Simulation summary

| formula | space group | system | functional | remark | result |
|---|---|---|---|---|---|
| rhombohedral ordered GaP0.125As0.5Sb0.375 | R3m, #160 | neutral point defect V_{Ga} (site 7 of 8), relative to the pure elements, supercell of 48 atoms | r2SCAN | - | defect formation energy 3.7 eV |
| tetragonal Zn2Ag2La | I4/mmm, #139 | (100) surface, film thickness 4.3 Å | PBEsol | - | density of states within about 0.2 eV of the Fermi level 0.874 states/eV per atom |
| CdIn4As4Se | R3m | (11-20) surface, 6.5 Å film | r2SCAN | - | ionization energy 5.2 eV |
| orthorhombic Mo9Nb2Ta | Immm, #71 | - | r2SCAN | - | volume 16 Å³/atom |
| hexagonal Al3CrLa3Ge2 | P-62m, #189 | - | PBEsol | - | bulk modulus 76 GPa |
| tetragonal BiPtCa4O | I4mm, #107 | - | r2SCAN | - | lattice constant a 4.630 Å; lattice constant c 16.05 Å |
| rhombohedral ordered Mg0.2Cd0.4Zn0.4Se | R3m, #160 | neutral point defect V_{Cd} (site 1 of 2), calculated in a cell of 40 atoms | PBEsol | - | calculated widest gap near the Fermi level 0.966 eV; calculated gap between filled and empty levels 0.000 eV |
| monoclinic Co4Ir8MoTa3 | Cm, #8 | - | BLYP | doubtful: it includes the strain energy of another functional's geometry | energy of formation -0.4 eV/atom |
| triclinic BiLa4As2Te | P-1, #2 | - | r2SCAN | - | calculated band gap 0.0 eV |
| tetragonal Ca5Sr4Ba4 | I4/m, #87 | (100) surface, film thickness 7.4 Å | HSE06 | doubtful: it includes the strain energy of another functional's geometry | surface energy 0.3 J/m2 |
| hexagonal PdPt | P-6m2, #187 | neutral point defect Pd_{Pt}, calculated in a cell of 36 atoms | r2SCAN | - | density of states within about 0.4 eV of the Fermi level 1.658 states/eV per atom |
| orthorhombic NiNbSi | Pnma, #62 | - | vdW-DF-cx | doubtful: it includes the strain energy of another functional's geometry | energy of formation -0.7 eV/atom |
| wolframite-type TaScO4 | - | point defect Se_{Sc}, site fraction 1/4 | DD-r2SCANH | doubtful: the result may have an error that comes from the set-up or the analysis | largest spin moment on one atom 0.281 μB |
| hexagonal ZnCaGe | P63/mmc, #194 | (11-20) surface, film thickness 4.2 Å | HSE12 | - | ionization energy 3.4 eV |
| Hf4O | - | (010) slab, about 14 Å thick, with titanium in place of the outermost hafnium | PBEsol | doubtful | net moment 0.2 μB/atom |
| Au2AgZn | R-3m | (11-20) surface, 8.6 Å film | r2SCAN | - | surface energy 1.0 J/m2 |